Relaxed structures from a DFT study of Sc on Hf's site next to interstitial Cu in HfO2 (P21/c)

They can include metastable forms and reference structures, such as a clean host or a free molecule. Learned potentials proposed many of the starting structures, and made any amorphous part.

A periodic cell (CuHf47O96Sc, charge -2), relaxed in HSE06:
145
Lattice="-4.2489 10.3633 -5.2169 4.2489 10.3633 5.2169 11.0918 -5.1816 -5.2374" pbc="T T T"
Hf 7.737 5.415 -8.948
O 6.171 6.519 -7.937
O 6.653 3.851 -7.757
O 6.651 9.025 -7.722
O 8.456 0.896 -7.067
O 8.478 11.224 -7.05
O 3.36 6.054 -7.03
O 8.482 6.051 -7.047
Hf 5.085 4.957 -6.753
Hf 5.083 10.144 -6.765
Hf 7.317 2.403 -6.343
Hf 7.3 7.546 -6.318
Hf 2.186 7.559 -6.317
O 3.932 3.461 -6.082
O 9.054 3.463 -6.053
O 8.985 -1.726 -6.016
O -1.165 8.571 -6.035
O 3.905 8.648 -6.033
O 9.017 8.639 -6.047
O 5.841 1.233 -5.391
O 10.858 6.445 -5.353
O 5.735 11.614 -5.355
O 10.855 11.614 -5.372
O 10.81 -3.94 -5.304
O 10.854 1.275 -5.343
O 0.622 6.445 -5.327
O 5.719 6.443 -5.336
O 0.622 11.631 -5.335
O 6.288 3.951 -5.167
O 1.108 9.121 -5.108
O 6.215 9.095 -5.127
O 8.049 12.068 -4.46
O 8.072 1.729 -4.432
O 2.919 6.94 -4.415
O 8.044 6.891 -4.441
O -2.189 12.103 -4.408
O 2.94 12.081 -4.438
Sc 4.795 2.751 -4.263
Hf 9.771 2.818 -4.15
Hf 9.76 7.979 -4.155
Hf 9.764 13.164 -4.16
Hf 9.766 -2.387 -4.14
Hf -0.47 8 -4.135
Hf 4.65 7.996 -4.14
Hf -0.477 13.163 -4.147
Hf 4.652 13.169 -4.149
Hf 6.875 0.226 -3.711
Hf 11.988 0.214 -3.723
Hf 6.852 5.385 -3.707
Hf 12.001 5.406 -3.703
Hf 1.739 5.453 -3.684
Hf 1.763 10.592 -3.699
Hf 6.877 10.573 -3.738
Hf 11.994 10.57 -3.726
Hf 6.864 15.757 -3.704
O 3.526 4.367 -3.478
O 8.593 -0.867 -3.425
Cu 2.398 2.791 -3.421
O 8.59 4.323 -3.433
O -1.629 9.511 -3.427
O 3.484 9.503 -3.415
O 8.585 9.468 -3.439
O 3.474 14.661 -3.415
O 8.593 14.684 -3.447
O 10.409 11.698 -2.768
O 5.333 1.314 -2.72
O 10.425 1.33 -2.747
O 5.302 6.533 -2.731
O 10.403 6.52 -2.744
O 0.184 6.577 -2.711
O 0.201 11.706 -2.723
O 5.319 11.69 -2.746
O 5.295 16.877 -2.726
O 5.807 -1.347 -2.505
O 10.88 3.84 -2.514
O 5.83 3.874 -2.493
O 5.792 9.037 -2.509
O 10.886 9.028 -2.504
O 0.686 9.061 -2.494
O 0.678 14.208 -2.496
O 5.789 14.204 -2.522
O 0.528 4.001 -2.429
O 7.659 11.255 -1.936
O 7.641 0.888 -1.826
O 12.66 6.003 -1.778
O 2.515 6.073 -1.819
O 7.618 6.074 -1.821
O 2.52 11.252 -1.818
O 2.494 16.391 -1.809
O 2.418 0.696 -1.651
Hf 4.237 4.957 -1.55
Hf 4.215 -0.222 -1.525
Hf -0.962 4.983 -1.478
Hf 9.324 4.97 -1.542
Hf -0.88 10.165 -1.528
Hf 4.235 10.157 -1.516
Hf 9.337 10.154 -1.543
Hf -0.89 15.323 -1.532
Hf 4.226 15.316 -1.523
Hf 1.295 2.386 -1.15
Hf 6.427 2.377 -1.121
Hf 11.549 2.37 -1.115
Hf 11.531 7.547 -1.089
Hf 1.326 7.569 -1.085
Hf 6.434 7.572 -1.085
Hf 1.362 12.747 -1.062
Hf 6.499 12.702 -1.123
Hf 1.334 17.918 -1.101
O 13.256 3.427 -0.817
O 3.04 3.478 -0.813
O 8.158 3.467 -0.816
O 3.034 8.666 -0.803
O 8.144 8.667 -0.801
O 3.069 13.827 -0.777
O 4.875 6.435 -0.129
O 9.97 6.43 -0.121
O 4.889 11.644 -0.133
O 0.204 3.932 0.139
O 5.353 3.923 0.102
O 10.468 3.92 0.094
O 0.249 9.12 0.116
O 5.336 9.126 0.104
O 10.451 9.098 0.112
O 0.231 14.283 0.11
O 5.397 14.33 0.087
O 0.247 19.459 0.109
O 7.442 11.812 0.545
O 2.078 6.89 0.788
O 7.177 6.898 0.796
O 12.272 6.912 0.809
O 2.089 12.064 0.807
O 2.061 17.273 0.804
Hf 3.796 8.005 1.084
Hf 8.883 8.008 1.093
Hf 3.879 13.148 1.142
Hf 6.004 5.388 1.513
Hf 6.002 10.671 1.597
O 2.615 4.314 1.801
O 2.571 9.448 1.827
O 7.717 9.472 1.843
O 2.574 14.66 1.813
O 4.443 6.503 2.477
O 4.202 11.621 2.574
O 4.895 9.004 2.719
Hf 3.343 10.137 3.721

A periodic cell (CuHf47O96Sc), relaxed in HSE06:
145
Lattice="-4.2489 10.3633 -5.2169 4.2489 10.3633 5.2169 11.0918 -5.1816 -5.2374" pbc="T T T"
Hf 7.738 5.384 -8.928
O 6.175 6.525 -7.951
O 6.661 3.842 -7.77
O 6.632 9.036 -7.722
O 8.481 0.864 -7.052
O 8.474 6.036 -7.036
O 3.374 6.06 -7.048
O 8.472 11.229 -7.039
Hf 5.103 4.982 -6.782
Hf 5.071 10.157 -6.75
Hf 7.322 2.384 -6.344
Hf 2.199 7.54 -6.311
Hf 7.304 7.558 -6.316
O 9.055 3.44 -6.061
O 3.912 3.483 -6.108
O 9.024 -1.728 -6.038
O -1.186 8.591 -6.027
O 9.024 8.639 -6.045
O 3.902 8.651 -6.03
O 5.782 1.251 -5.379
O 10.851 6.435 -5.351
O 10.85 11.615 -5.359
O 10.801 -3.943 -5.327
O 10.857 1.247 -5.347
O 0.632 6.426 -5.332
O 5.727 6.455 -5.344
O 0.603 11.612 -5.334
O 5.729 11.622 -5.339
O 6.29 3.973 -5.2
O 1.107 9.097 -5.106
O 6.217 9.115 -5.116
O 8.051 1.733 -4.435
Sc 4.756 2.843 -4.36
O 2.945 6.889 -4.428
O 8.045 6.913 -4.433
O -2.21 12.103 -4.397
O 2.924 12.09 -4.428
O 8.041 12.09 -4.427
Hf 9.769 2.809 -4.153
Hf 9.76 7.986 -4.151
Hf 9.765 13.169 -4.161
Hf 9.727 -2.368 -4.124
Hf -0.458 7.964 -4.126
Hf 4.657 7.992 -4.146
Hf -0.471 13.166 -4.116
Hf 4.649 13.168 -4.14
Hf 6.856 0.245 -3.711
Hf 11.98 0.219 -3.704
Hf 1.79 5.376 -3.691
Hf 6.872 5.387 -3.716
Hf 11.983 5.395 -3.714
Hf 1.761 10.581 -3.701
Hf 6.872 10.582 -3.701
Hf 11.98 10.572 -3.721
Hf 6.867 15.755 -3.709
O 8.609 14.703 -3.466
O 8.571 -0.851 -3.427
O 3.491 4.278 -3.408
O 8.611 4.327 -3.443
O -1.624 9.497 -3.43
O 3.476 9.497 -3.422
O 8.592 9.496 -3.429
O 3.472 14.67 -3.42
O 10.422 11.699 -2.756
O 10.415 1.34 -2.736
O 5.285 1.357 -2.712
O 0.201 6.503 -2.719
O 5.307 6.527 -2.73
O 10.423 6.52 -2.74
O 0.188 11.697 -2.723
O 5.305 11.7 -2.724
O 5.301 16.877 -2.728
O 5.788 -1.341 -2.5
O 0.655 3.841 -2.482
O 10.904 3.848 -2.512
O 5.864 3.904 -2.498
O 0.677 9.022 -2.501
O 5.787 9.033 -2.505
O 10.901 9.029 -2.513
O 0.666 14.204 -2.503
O 5.783 14.211 -2.504
Cu 3.507 2.324 -2.331
O 7.607 0.887 -1.827
O 12.723 6.044 -1.818
O 2.522 6.059 -1.817
O 7.634 6.075 -1.827
O 2.497 11.232 -1.813
O 7.617 11.232 -1.813
O 2.494 16.4 -1.812
O 2.413 0.768 -1.714
Hf 4.261 4.989 -1.558
Hf 4.235 -0.277 -1.5
Hf -0.906 4.973 -1.528
Hf 9.333 4.971 -1.543
Hf -0.888 10.146 -1.527
Hf 4.22 10.151 -1.532
Hf 9.34 10.152 -1.54
Hf -0.898 15.328 -1.526
Hf 4.22 15.325 -1.528
Hf 6.438 2.399 -1.109
Hf 11.544 2.376 -1.101
Hf 1.332 7.551 -1.09
Hf 6.454 7.563 -1.098
Hf 11.55 7.557 -1.102
Hf 1.326 12.738 -1.084
Hf 6.453 12.741 -1.076
Hf 1.322 17.91 -1.093
Hf 1.202 2.38 -1.025
O 13.274 3.442 -0.838
O 2.985 3.496 -0.783
O 8.164 3.467 -0.814
O 3.049 8.64 -0.809
O 8.16 8.655 -0.804
O 3.044 13.821 -0.805
O 4.887 6.444 -0.123
O 9.983 6.437 -0.127
O 4.861 11.613 -0.111
O 0.216 3.915 0.132
O 5.325 3.92 0.1
O 10.468 3.923 0.099
O 0.25 9.106 0.112
O 5.358 9.11 0.105
O 10.465 9.111 0.106
O 0.238 14.285 0.108
O 5.355 14.279 0.114
O 0.248 19.466 0.092
O 2.07 6.897 0.802
O 7.186 6.903 0.796
O 12.272 6.92 0.797
O 2.066 12.083 0.803
O 7.187 12.076 0.805
O 2.063 17.262 0.805
Hf 3.787 7.981 1.076
Hf 8.904 7.99 1.077
Hf 3.785 13.167 1.084
Hf 6.009 5.395 1.514
Hf 5.996 10.564 1.506
O 2.602 4.309 1.807
O 2.613 9.492 1.797
O 7.725 9.495 1.817
O 2.608 14.672 1.801
O 4.438 6.505 2.485
O 4.431 11.695 2.507
O 4.916 9.011 2.705
Hf 3.346 10.13 3.685

A periodic cell (CuHf47O96Sc, charge +1, net moment 1 μB), relaxed in HSE06:
145
Lattice="-4.2489 10.3633 -5.2169 4.2489 10.3633 5.2169 11.0918 -5.1816 -5.2374" pbc="T T T"
Hf 7.518 5.406 -8.798
O 6.08 6.558 -7.894
O 6.617 3.867 -7.695
O 6.657 9.036 -7.725
O 8.476 0.874 -7.048
O 3.329 6.022 -7.014
O 8.435 6.056 -7.032
O 8.483 11.234 -7.043
Hf 5.084 10.156 -6.751
Hf 5.023 4.962 -6.696
Hf 7.305 2.378 -6.316
Hf 2.196 7.57 -6.318
Hf 7.284 7.586 -6.276
O 9.03 3.474 -6.083
O 9.027 -1.719 -6.047
O 3.889 3.441 -6.013
O 3.933 8.624 -6.046
O 9.018 8.643 -6.033
O -1.2 8.709 -6.015
O 5.744 1.26 -5.359
O 10.852 1.258 -5.353
O 10.844 6.441 -5.361
O 10.857 11.626 -5.353
O 10.83 -3.913 -5.303
O 0.614 6.441 -5.333
O 5.728 6.429 -5.311
O 0.625 11.605 -5.339
O 5.737 11.617 -5.341
Cu -1.611 10.389 -5.234
O 6.207 3.919 -5.104
O 1.153 9.065 -5.118
O 6.216 9.107 -5.104
O 8.065 1.739 -4.452
O 2.938 6.891 -4.423
O 8.04 6.914 -4.41
O -2.182 12.019 -4.413
O 2.937 12.077 -4.425
O 8.034 12.088 -4.427
Hf 9.736 -2.351 -4.151
Hf 9.778 2.818 -4.162
Hf 9.734 13.157 -4.151
Hf 4.654 2.797 -4.132
Hf -0.401 7.938 -4.144
Hf 4.645 7.982 -4.13
Hf 9.766 7.995 -4.148
Hf -0.422 13.19 -4.135
Hf 4.651 13.167 -4.142
Hf 6.904 0.22 -3.752
Hf 11.984 0.217 -3.706
Hf 1.776 5.389 -3.701
Hf 6.868 5.394 -3.694
Hf 11.989 5.398 -3.713
Hf 1.757 10.568 -3.727
Hf 6.863 10.577 -3.694
Hf 11.989 10.582 -3.722
Hf 6.866 15.758 -3.709
O 8.627 -0.824 -3.452
O -1.67 9.551 -3.501
O 3.48 4.306 -3.411
O 8.596 4.315 -3.439
O 3.472 9.488 -3.419
O 8.594 9.51 -3.437
O 3.474 14.671 -3.416
O 8.602 14.693 -3.42
O 5.365 1.342 -2.772
O 10.423 1.348 -2.74
O 0.203 6.507 -2.724
O 5.299 6.515 -2.714
O 10.425 6.52 -2.744
O 0.176 11.697 -2.736
O 5.294 11.694 -2.722
O 10.427 11.713 -2.746
O 5.294 16.869 -2.735
O 5.892 -1.379 -2.591
O 5.779 3.846 -2.494
O 0.667 3.855 -2.503
O 10.906 3.852 -2.52
O 0.623 9.025 -2.517
O 5.78 9.03 -2.497
O 10.907 9.035 -2.535
O 0.677 14.21 -2.508
O 5.787 14.198 -2.505
O 7.616 0.859 -1.824
O 2.499 6.048 -1.807
O 7.61 6.039 -1.812
O 12.734 6.055 -1.822
O 2.484 11.222 -1.818
O 7.608 11.231 -1.806
O 2.516 16.441 -1.811
Sc 4.447 -0.221 -1.734
O 2.513 0.84 -1.735
Hf -0.906 4.979 -1.53
Hf 4.219 4.967 -1.523
Hf 9.331 4.962 -1.543
Hf 4.209 10.149 -1.527
Hf 9.334 10.149 -1.549
Hf -0.897 10.182 -1.525
Hf -0.898 15.323 -1.526
Hf 4.229 15.325 -1.538
Hf 1.281 2.429 -1.1
Hf 6.446 2.364 -1.096
Hf 11.545 2.377 -1.108
Hf 1.327 7.558 -1.085
Hf 6.442 7.555 -1.094
Hf 11.548 7.563 -1.115
Hf 1.333 12.739 -1.093
Hf 6.421 12.723 -1.08
Hf 1.319 17.905 -1.086
O 3.028 3.452 -0.797
O 8.161 3.455 -0.816
O 13.272 3.455 -0.823
O 3.04 8.641 -0.803
O 8.173 8.625 -0.845
O 3.048 13.821 -0.811
O 4.871 6.437 -0.109
O 9.993 6.433 -0.138
O 4.867 11.609 -0.103
O 0.247 3.92 0.109
O 5.352 3.928 0.109
O 10.469 3.923 0.098
O 0.242 9.12 0.1
O 5.355 9.104 0.121
O 10.482 9.116 0.055
O 0.241 14.294 0.1
O 5.353 14.288 0.107
O 0.227 19.491 0.143
O 2.067 6.902 0.802
O 7.191 6.9 0.786
O 12.278 6.922 0.797
O 2.066 12.087 0.799
O 7.17 12.081 0.836
O 2.085 17.28 0.798
Hf 8.922 7.978 1.046
Hf 3.785 7.985 1.086
Hf 3.786 13.165 1.078
Hf 6.019 5.41 1.515
Hf 6.031 10.544 1.536
O 2.601 4.284 1.807
O 2.621 9.499 1.812
O 7.759 9.485 1.754
O 2.617 14.683 1.796
O 4.443 6.514 2.498
O 4.462 11.706 2.521
O 4.927 9.028 2.741
Hf 3.345 10.151 3.702

A periodic cell (CuHf47O96Sc, charge +2), relaxed in HSE06:
145
Lattice="-4.2489 10.3633 -5.2169 4.2489 10.3633 5.2169 11.0918 -5.1816 -5.2374" pbc="T T T"
Hf 7.717 5.365 -8.897
O 6.167 6.524 -7.929
O 6.657 3.842 -7.765
O 6.631 9.037 -7.709
O 8.487 0.861 -7.065
O 8.48 11.222 -7.054
O 3.369 6.047 -7.041
O 8.479 6.048 -7.037
Hf 5.096 4.978 -6.768
Hf 5.074 10.158 -6.73
Hf 7.35 2.386 -6.362
Hf 2.203 7.533 -6.313
Hf 7.306 7.565 -6.309
O 9.07 3.436 -6.06
O 9.031 8.647 -6.052
O 9.035 -1.742 -6.031
O 3.939 3.469 -6.042
O 3.902 8.637 -6.02
O -1.229 8.716 -6.023
O 5.802 1.257 -5.39
O 10.859 6.437 -5.352
O 0.607 11.621 -5.35
O 10.855 11.609 -5.369
O 10.744 -3.976 -5.285
O 10.859 1.233 -5.346
O 0.615 6.447 -5.328
O 5.733 6.45 -5.329
O 5.72 11.62 -5.325
O 6.333 3.977 -5.199
O 1.117 9.104 -5.123
O 6.216 9.117 -5.101
O 8.054 1.736 -4.437
O 2.958 6.835 -4.425
O 8.053 6.925 -4.428
O -2.217 12.076 -4.447
O 2.911 12.1 -4.429
O 8.033 12.078 -4.414
Sc 4.924 2.806 -4.335
Hf 9.768 7.997 -4.152
Hf 9.755 13.157 -4.155
Hf 9.69 -2.374 -4.082
Hf 9.775 2.805 -4.146
Hf -0.472 8.011 -4.141
Hf 4.662 7.986 -4.147
Hf -0.454 13.116 -4.127
Hf 4.64 13.165 -4.141
Hf 6.875 0.24 -3.715
Hf 11.977 0.215 -3.695
Hf 1.707 5.427 -3.699
Hf 6.902 5.401 -3.718
Hf 11.971 5.392 -3.714
Hf 1.775 10.575 -3.702
Hf 6.867 10.58 -3.681
Hf 11.983 10.575 -3.74
Hf 6.864 15.751 -3.708
O 8.57 -0.854 -3.406
O 3.444 4.166 -3.386
O 8.616 4.325 -3.44
O -1.64 9.502 -3.409
O 3.481 9.49 -3.421
O 8.589 9.504 -3.413
O 3.469 14.676 -3.412
O 8.599 14.687 -3.447
O 10.43 11.695 -2.762
O 10.411 1.334 -2.726
O 5.315 1.352 -2.738
O 0.193 6.516 -2.726
O 5.292 6.505 -2.727
O 10.417 6.524 -2.741
O 0.189 11.7 -2.736
O 5.305 11.708 -2.71
O 5.301 16.876 -2.723
Cu 3.03 2.586 -2.635
O 5.786 -1.341 -2.506
O 0.655 3.823 -2.469
O 10.905 3.843 -2.508
O 5.823 3.896 -2.52
O 0.674 9.027 -2.509
O 5.785 9.023 -2.5
O 10.911 9.033 -2.522
O 0.669 14.198 -2.516
O 5.785 14.21 -2.49
O 2.54 1.025 -1.854
O 7.609 0.881 -1.813
O 2.521 6.027 -1.826
O 12.706 6.037 -1.81
O 7.624 6.067 -1.824
O 2.503 11.231 -1.813
O 2.498 16.421 -1.811
O 7.603 11.239 -1.742
Hf 4.294 -0.239 -1.535
Hf -0.927 4.974 -1.522
Hf 4.301 5.047 -1.536
Hf 9.338 4.969 -1.537
Hf -0.886 10.148 -1.519
Hf 4.222 10.151 -1.536
Hf 9.347 10.154 -1.542
Hf -0.891 15.325 -1.543
Hf 4.207 15.335 -1.529
Hf 6.443 2.394 -1.123
Hf 11.532 2.361 -1.095
Hf 1.327 7.554 -1.089
Hf 6.474 7.569 -1.095
Hf 11.54 7.561 -1.105
Hf 1.33 12.739 -1.085
Hf 6.455 12.796 -1.089
Hf 1.323 17.926 -1.085
O 3.009 3.376 -0.995
Hf 1.052 2.369 -0.946
O 13.259 3.421 -0.829
O 8.149 3.475 -0.812
O 3.047 8.631 -0.818
O 8.164 8.656 -0.801
O 3.057 13.812 -0.8
O 9.974 6.442 -0.125
O 4.892 6.451 -0.119
O 4.932 11.611 -0.083
O 5.272 3.931 0.083
O 10.459 3.919 0.104
O 0.259 9.098 0.112
O 5.342 9.095 0.1
O 10.465 9.116 0.1
O 0.25 14.285 0.098
O 5.358 14.293 0.129
O 0.234 19.461 0.094
O 0.202 3.9 0.155
O 2.068 6.888 0.79
O 7.182 6.911 0.802
O 12.25 6.924 0.809
O 2.078 12.069 0.803
O 2.074 17.275 0.789
O 7.199 12.159 0.962
Hf 3.763 7.971 1.071
Hf 8.904 7.987 1.075
Hf 3.77 13.16 1.089
Hf 6.008 5.399 1.522
Hf 5.941 10.494 1.505
O 2.616 4.291 1.732
O 2.608 9.482 1.805
O 7.707 9.517 1.81
O 2.622 14.679 1.794
O 4.441 6.521 2.484
O 4.42 11.676 2.55
O 4.932 9.046 2.709
Hf 3.299 10.107 3.696

A periodic cell (CuHf47O96Sc, charge +1, net moment 1 μB), relaxed in HSE06:
145
Lattice="-4.2489 10.3633 -5.2169 4.2489 10.3633 5.2169 11.0918 -5.1816 -5.2374" pbc="T T T"
Hf 7.721 5.366 -8.902
O 6.167 6.526 -7.933
O 6.656 3.839 -7.766
O 6.63 9.037 -7.713
O 8.488 0.86 -7.061
O 8.471 6.036 -7.028
O 3.366 6.052 -7.039
O 8.475 11.223 -7.046
Hf 5.095 4.98 -6.772
Hf 5.072 10.159 -6.738
Hf 7.344 2.382 -6.358
Hf 2.196 7.545 -6.315
Hf 7.303 7.562 -6.31
O 9.067 3.435 -6.063
O 3.938 3.466 -6.076
O 9.029 8.641 -6.052
O 9.032 -1.738 -6.033
O 3.903 8.644 -6.028
O -1.214 8.671 -6.025
O 5.797 1.253 -5.391
O 10.855 6.437 -5.354
O 10.853 11.611 -5.366
O 10.761 -3.97 -5.294
O 10.858 1.237 -5.347
O 0.623 6.44 -5.332
O 5.727 6.451 -5.331
O 0.607 11.624 -5.348
O 5.723 11.62 -5.331
O 6.321 3.975 -5.2
O 1.109 9.107 -5.12
O 6.216 9.116 -5.108
O 8.052 1.735 -4.437
O 2.944 6.877 -4.424
O 8.047 6.922 -4.428
O -2.222 12.083 -4.41
O 2.916 12.097 -4.43
O 8.035 12.084 -4.42
Sc 4.877 2.816 -4.348
Hf 9.765 7.991 -4.154
Hf 9.758 13.16 -4.159
Hf 9.7 -2.37 -4.095
Hf 9.771 2.807 -4.149
Hf -0.464 7.994 -4.139
Hf 4.658 7.99 -4.145
Hf -0.466 13.142 -4.138
Hf 4.642 13.166 -4.14
Hf 6.861 0.242 -3.712
Hf 11.978 0.218 -3.697
Hf 1.751 5.412 -3.699
Hf 6.886 5.397 -3.715
Hf 11.975 5.394 -3.715
Hf 1.765 10.581 -3.706
Hf 6.868 10.58 -3.69
Hf 11.984 10.573 -3.735
Hf 6.862 15.751 -3.706
O 8.604 14.698 -3.457
O 8.568 -0.852 -3.414
O 3.48 4.247 -3.412
O 8.612 4.326 -3.442
O -1.637 9.497 -3.416
O 3.478 9.498 -3.424
O 8.592 9.501 -3.425
O 3.472 14.674 -3.415
O 10.43 11.694 -2.763
O 10.412 1.338 -2.73
O 5.299 1.356 -2.737
O 0.198 6.509 -2.726
O 5.297 6.516 -2.725
O 10.418 6.522 -2.742
O 0.185 11.699 -2.737
O 5.305 11.705 -2.714
O 5.3 16.879 -2.726
Cu 3.068 2.567 -2.631
O 5.782 -1.335 -2.507
O 0.663 3.823 -2.47
O 10.903 3.845 -2.51
O 5.835 3.894 -2.514
O 0.674 9.025 -2.508
O 5.785 9.028 -2.503
O 10.908 9.03 -2.52
O 0.668 14.201 -2.514
O 5.786 14.211 -2.492
O 2.498 0.936 -1.81
O 7.607 0.884 -1.82
O 2.517 6.04 -1.816
O 12.71 6.038 -1.812
O 7.625 6.067 -1.825
O 2.497 11.232 -1.815
O 7.611 11.231 -1.781
O 2.498 16.413 -1.812
Hf 4.257 -0.234 -1.531
Hf -0.914 4.971 -1.526
Hf 4.28 5.019 -1.541
Hf 9.334 4.969 -1.539
Hf -0.886 10.148 -1.525
Hf 4.218 10.152 -1.537
Hf 9.344 10.15 -1.546
Hf -0.893 15.326 -1.539
Hf 4.215 15.329 -1.527
Hf 6.437 2.395 -1.122
Hf 11.535 2.368 -1.097
Hf 1.327 7.553 -1.091
Hf 6.461 7.566 -1.097
Hf 11.543 7.559 -1.103
Hf 1.327 12.74 -1.089
Hf 6.462 12.766 -1.078
Hf 1.325 17.92 -1.089
Hf 1.107 2.365 -0.956
O 3.012 3.405 -0.898
O 13.264 3.427 -0.834
O 8.155 3.47 -0.814
O 3.046 8.635 -0.815
O 8.162 8.652 -0.808
O 3.051 13.816 -0.801
O 4.885 6.448 -0.121
O 9.977 6.438 -0.127
O 4.892 11.609 -0.094
O 0.207 3.904 0.15
O 5.303 3.932 0.088
O 10.462 3.92 0.103
O 0.254 9.103 0.111
O 5.347 9.099 0.1
O 10.463 9.113 0.1
O 0.245 14.285 0.1
O 5.358 14.287 0.127
O 0.239 19.461 0.094
O 2.065 6.895 0.797
O 7.183 6.906 0.796
O 12.255 6.925 0.807
O 2.07 12.077 0.803
O 2.072 17.268 0.793
O 7.191 12.114 0.868
Hf 3.772 7.975 1.072
Hf 8.901 7.99 1.075
Hf 3.777 13.16 1.088
Hf 6.009 5.397 1.518
Hf 5.96 10.523 1.503
O 2.611 4.304 1.763
O 2.608 9.486 1.801
O 7.708 9.502 1.807
O 2.619 14.675 1.798
O 4.44 6.515 2.484
O 4.417 11.682 2.539
O 4.924 9.032 2.707
Hf 3.316 10.115 3.692

A periodic cell (CuHf47O96Sc), relaxed in HSE06:
145
Lattice="-4.2489 10.3633 -5.2169 4.2489 10.3633 5.2169 11.0918 -5.1816 -5.2374" pbc="T T T"
Hf 7.612 5.39 -8.868
O 6.119 6.533 -7.93
O 6.625 3.855 -7.714
O 6.661 9.03 -7.732
O 8.479 0.872 -7.046
O 3.345 6.033 -7.031
O 8.445 6.033 -7.02
O 8.472 11.237 -7.033
Hf 5.084 10.144 -6.756
Hf 5.049 4.964 -6.728
Hf 7.302 2.372 -6.317
Hf 2.185 7.569 -6.321
Hf 7.301 7.567 -6.305
O 9.026 -1.724 -6.051
O 9.03 8.638 -6.051
O 3.898 3.45 -6.026
O 9.017 3.464 -6.038
O 3.929 8.621 -6.048
O -1.191 8.676 -6.013
O 5.74 1.253 -5.36
O 10.848 1.265 -5.355
O 10.841 -3.927 -5.337
O 0.623 6.426 -5.338
O 5.737 6.43 -5.331
O 10.845 6.44 -5.349
O 0.604 11.598 -5.317
O 5.732 11.612 -5.343
O 10.858 11.631 -5.348
O 6.21 3.918 -5.109
O 1.181 9.049 -5.104
O 6.22 9.103 -5.116
Cu -1.174 10.631 -4.937
O 8.054 1.724 -4.441
O 2.949 6.877 -4.43
O 8.041 6.913 -4.418
O 2.927 12.07 -4.433
O 8.033 12.087 -4.428
O -2.269 12.184 -4.319
Hf 9.758 -2.364 -4.158
Hf 9.766 2.808 -4.152
Hf -0.422 7.965 -4.163
Hf 9.767 7.991 -4.154
Hf 9.747 13.159 -4.154
Hf 4.654 2.796 -4.138
Hf 4.648 7.979 -4.144
Hf -0.447 13.23 -4.106
Hf 4.641 13.162 -4.146
Hf 6.887 0.207 -3.733
Hf 11.979 0.224 -3.713
Hf 1.77 5.389 -3.703
Hf 6.868 5.394 -3.704
Hf 11.985 5.396 -3.711
Hf 1.756 10.556 -3.716
Hf 6.864 10.574 -3.706
Hf 11.992 10.582 -3.722
Hf 6.87 15.757 -3.709
O 8.617 -0.85 -3.446
O 3.476 4.297 -3.409
O 8.59 4.313 -3.434
O -1.698 9.459 -3.389
O 3.48 9.486 -3.421
O 8.597 9.509 -3.448
O 3.469 14.664 -3.421
O 8.592 14.68 -3.427
O 5.35 1.339 -2.765
O 10.417 1.339 -2.739
O 0.204 6.509 -2.729
O 5.302 6.513 -2.726
O 10.417 6.516 -2.742
O 0.17 11.704 -2.722
O 5.295 11.692 -2.73
O 10.424 11.703 -2.745
O 5.292 16.861 -2.74
O 5.856 -1.383 -2.59
O 0.676 3.842 -2.499
O 5.782 3.844 -2.496
O 10.896 3.848 -2.516
O 0.642 9.033 -2.507
O 5.786 9.027 -2.507
O 10.905 9.028 -2.534
O 0.674 14.219 -2.497
O 5.784 14.198 -2.51
O 2.505 0.876 -1.801
O 7.616 0.854 -1.822
O 2.502 6.048 -1.809
O 7.606 6.037 -1.817
O 12.727 6.048 -1.826
O 2.489 11.225 -1.817
O 7.609 11.226 -1.818
O 2.512 16.426 -1.817
Sc 4.323 -0.253 -1.749
Hf 9.334 10.144 -1.553
Hf -0.895 4.971 -1.53
Hf 4.22 4.963 -1.526
Hf 9.323 4.958 -1.541
Hf 4.215 10.145 -1.53
Hf -0.904 10.153 -1.505
Hf 4.224 15.323 -1.538
Hf -0.892 15.35 -1.515
Hf 1.314 2.387 -1.1
Hf 6.43 2.35 -1.099
Hf 11.542 2.377 -1.102
Hf 1.326 7.557 -1.092
Hf 6.438 7.556 -1.099
Hf 11.553 7.558 -1.115
Hf 1.327 12.735 -1.09
Hf 6.431 12.727 -1.091
Hf 1.356 17.94 -1.08
O 8.176 8.616 -0.857
O 8.15 3.445 -0.824
O 3.042 3.457 -0.788
O 13.261 3.459 -0.823
O 3.038 8.643 -0.81
O 3.044 13.819 -0.812
O 4.868 6.438 -0.116
O 9.993 6.429 -0.138
O 4.868 11.613 -0.113
O 0.234 3.94 0.105
O 5.356 3.93 0.112
O 10.455 3.92 0.097
O 0.236 9.113 0.109
O 5.349 9.102 0.106
O 10.478 9.11 0.056
O 0.243 14.295 0.104
O 5.354 14.281 0.105
O 0.219 19.473 0.129
O 2.059 6.913 0.8
O 7.191 6.892 0.777
O 12.288 6.911 0.787
O 2.063 12.084 0.798
O 7.181 12.079 0.798
O 2.088 17.258 0.793
Hf 8.921 7.971 1.042
Hf 3.787 7.988 1.082
Hf 3.786 13.164 1.079
Hf 6.016 5.413 1.517
Hf 6.019 10.571 1.535
O 7.728 9.468 1.721
O 2.628 4.361 1.803
O 2.611 9.492 1.806
O 2.618 14.676 1.799
O 4.448 6.525 2.496
O 4.428 11.701 2.501
O 4.921 9.035 2.725
Hf 3.351 10.145 3.695
